At the r²SCAN level, Y2Mn3FeGe4 [P-4m2] shows a Drude plasma frequency of 2.08 eV, a root-mean-square Fermi velocity of 2.46 ×10⁵ m/s, a resistivity–mean free path product (ρλ) of 30.6 ×10⁻¹⁶ Ω m², a minimum plasma frequency of 1.77 eV, a maximum Drude plasma frequency of 2.22 eV and a resistivity–mean free path product along the best axis of 25.7 ×10⁻¹⁶ Ω m².
According to r²SCAN+rVV10, Ac2HgO2 [I4/mmm] has a DOS at the Fermi level (SOC included) of 0.35 per eV per atom.
At the r²SCAN level, ZrAuAl$_{2}$ [No. 123] (remark: metallic, and in good metals electrons carry most of the heat) shows a carrier thermal conductivity at 300 K according to the Wiedemann–Franz law of 47 W/(m K), a bulk-to-shear modulus ratio of 1.85, a compressional wave velocity of 5.19 km/s, a transverse elastic wave velocity v$_{t}$ of 2.91 km/s, a Debye sound velocity v$_{D}$ of 3.24 km/s, a Debye characteristic temperature of 372 K and a lower limit of lattice thermal conductivity of 0.91 W/(m K).
According to r²SCAN, ScMgB4 [P6/mmm] has a Drude plasma frequency of 4.68 eV, a root-mean-square Fermi velocity of 7.31 ×10⁵ m/s, a resistivity–mean free path product (ρλ) of 16.4 ×10⁻¹⁶ Ω m², a minimum plasma frequency of 3.61 eV, a maximum Drude plasma frequency of 5.14 eV and a resistivity–mean free path product along the best axis of 13.5 ×10⁻¹⁶ Ω m².